Ge3TeSe2 in P3m1, electrons by r²SCAN+SOC (remark: The undoped crystal's own electrons and holes change the coefficient by 10 μV/K or more up to 10¹⁸ per cm³ at 600 K and up to 10¹⁹ at 900 K, and the second set's often at heavier doping and lower temperature too. Those values hang on the gap, and on giving electrons and holes the same relaxation time. r2SCAN usually makes a gap too narrow. HSE06 gives these bands a gap of 0.55 eV) -> Seebeck coefficient α for a doping density of 1e+18/cm³ at 600 K -324 μV/K, Seebeck coefficient α for a doping density of 1e+19/cm³ at 600 K -330 μV/K, Seebeck coefficient α for a doping density of 1e+20/cm³ at 600 K -159 μV/K, Seebeck coefficient α for a doping density of 1e+21/cm³ at 600 K -86 μV/K
NaCuTe in P4/nmm, electrons by r²SCAN+SOC -> Seebeck coefficient α for a doping density of 1e+18/cm³ at 300 K -245 μV/K, Seebeck coefficient α for a doping density of 1e+19/cm³ at 300 K -89 μV/K, Seebeck coefficient α for a doping density of 1e+20/cm³ at 300 K -57 μV/K
olivine-type Mn2S4Si, at 600 K by r2SCAN meta-GGA -> frequency at 50% cumulative lattice thermal conductivity 45 cm-1, frequency at 90% cumulative lattice thermal conductivity 125 cm-1
AgAuIn2O4 in #187, p-type carriers by HSE06+SOC -> Seebeck coefficient α for a doping density of 1e+18/cm³ at 600 K 431 μV/K, Seebeck coefficient α for a doping density of 1e+19/cm³ at 600 K 538 μV/K, Seebeck coefficient α for a doping density of 1e+20/cm³ at 600 K 346 μV/K, Seebeck coefficient α for a doping density of 1e+21/cm³ at 600 K 150 μV/K